First-principles data

aqueous Si(OSiH<sub>3</sub>)<sub>2</sub>F-OSiH<sub>3</sub> + H<sub>2</sub>SO<sub>4</sub> reaction (Si–O cleavage, SiO<sub>2</sub> cluster model), 3 additional explicit water molecules, 1 M preassociated etchant, associative pathway | LC-ωPBE-D3(BJ)/SMD//B3LYP-D4 (remark: this method missed its lab check; the change with temperature is unreliable) | log10 of the Eyring rate per bond in s⁻¹ (80 °C, 1 mol/L of preassociated etchant): 0.3 | log10 of the Eyring rate per bond in s⁻¹ (160 °C, 1 mol/L of preassociated etchant): 0.6
cleavage of the In–O bond by aqueous Cl⁻ in the In(OH)<sub>2</sub>(H<sub>2</sub>O)-OIn(OH)<sub>2</sub>(H<sub>2</sub>O) cluster model of In<sub>2</sub>O<sub>3</sub>, 3 additional explicit waters, etchant concentration 1 mol/L, via initial coordination of the entering group to the metal | r²SCAN-D4/SMD//B3LYP-D4 (remark: this method missed its lab check; the change with temperature is unreliable; the metal has fewer neighbors than in many solids, so may react far more easily than its film; the metal may hold too few waters; ωB97M-V's barriers on metals are below measured ones; forms with a further bridge, which can be much lower, were left out) | log10 of the Eyring rate per bond in s⁻¹ (80 °C, 1 mol/L of etchant): 7.1
Si etch reaction in which HF<sub>2</sub>⁻(aq) accompanied by NH<sub>4</sub>⁺(aq) cleaves the Si-Si bond of the model cluster SiH(SiH<sub>3</sub>)(OH)-SiH<sub>3</sub>, 3 additional explicit water molecules, 1 M preassociated etchant, associative pathway | ωB97M-V/C-PCM//B3LYP-D4 (remark: this method missed its lab check; the change with temperature is unreliable) | log10 of the Eyring rate per bond in s⁻¹ (80 °C, 1 mol/L of preassociated etchant): 0.0
oxidation of the Ga–P bond in the GaP cluster model Ga(OH)<sub>2</sub>(H<sub>2</sub>O)-PH<sub>2</sub> by H<sub>2</sub>O<sub>2</sub> in aqueous solution, 1 mol L⁻¹ etchant, stepwise oxidation mechanism, no extra explicit waters | r²SCAN-D4/SMD//B3LYP-D4 (remark: this method missed its lab check; the change with temperature is unreliable; B3LYP-D4 and ωB97M-V disagree, so the saddle may be misplaced; the metal has fewer neighbors than in many solids, so may react far more easily than its film; the metal may hold too few waters; ωB97M-V's barriers on metals are below measured ones) | log10 of the Eyring rate per bond in s⁻¹ (80 °C, 1 mol/L of etchant): 1.8
oxidation of the silicon model compound SiH(SiH<sub>3</sub>)<sub>2</sub>–H at the Si–H bond with HO<sub>2</sub>⁻ in water, 1 mol L⁻¹ etchant, stepwise oxidation mechanism, no extra explicit waters | r²SCAN-D4/SMD//B3LYP-D4 (remark: this method missed its lab check; the change with temperature is unreliable; with so few waters the barrier may be far off) | log10 of the Eyring rate per bond in s⁻¹ (80 °C, 1 mol/L of etchant): 8.7
the aqueous oxidation of the Si-Si bond of Si(SiH3)2F-SiH3 (a cluster model of silicon) by H2O2 with NH3, 3 further explicit waters, etchant at 1 mol/L, its parts already together, multistep oxidation | r²SCAN-D4/SMD//B3LYP-D4 (remark: this method missed its lab check; the change with temperature is unreliable) | log10 of the Eyring rate per bond in s⁻¹ (80 °C, 1 mol/L of preassociated etchant): 7.8
cleavage of the Sc–O bond by aqueous F⁻ in the ScF<sub>2</sub>(H<sub>2</sub>O)-OSc(OH)<sub>2</sub>(H<sub>2</sub>O) cluster model of Sc<sub>2</sub>O<sub>3</sub>, 3 additional explicit waters, etchant concentration 1 mol/L, via initial coordination of the entering group to the metal | LC-ωPBE-D3(BJ)/SMD//B3LYP-D4 (remark: this method missed its lab check; the change with temperature is unreliable; the metal has fewer neighbors than in many solids, so may react far more easily than its film; the metal may hold too few waters; ωB97M-V's barriers on metals are below measured ones; forms with a further bridge, which can be much lower, were left out) | log10 of the Eyring rate per bond in s⁻¹ (80 °C, 1 mol/L of etchant): 5.6
aqueous-phase Si–N bond breaking by HF in silicon nitride modeled by the Si(OH)<sub>3</sub>-NH<sub>2</sub> cluster, 1 M etchant, 2 more waters treated explicitly, associative channel | r²SCAN-D4/SMD//B3LYP-D4 (remark: this method missed its lab check; the change with temperature is unreliable; ωB97M-V's Si-N barriers are far below those from measured etch rates) | log10 of the Eyring rate per bond in s⁻¹ (80 °C, 1 mol/L of etchant): 9.4
aqueous oxidation of the Si-As bond of SiH2(OH)-AsH2 (a cluster model of arsenic-doped silicon) by H2O2 with HF, 3 more explicit waters, c(etchant) = 1 mol/L, etchant preassembled, oxidation in multiple steps | LC-ωPBE-D3(BJ)/SMD//B3LYP-D4 (remark: this method missed its lab check; the change with temperature is unreliable) | log10 of the Eyring rate per bond in s⁻¹ (80 °C, 1 mol/L of preassociated etchant): -2.4
the aqueous cleavage of the Si-O bond of Si(OH)2-O in the ring Si(OH)2O(SiH2O)2 (a cluster model of strained SiO2) by OH⁻ with N(CH3)4⁺, 3 further explicit waters, etchant at 1 mol/L, its parts already together, associative path | PBE0-D3(BJ)/SMD//B3LYP-D4 (remark: this method missed its lab check; the change with temperature is unreliable) | log10 of the Eyring rate per bond in s⁻¹ (80 °C, 1 mol/L of preassociated etchant): 3.9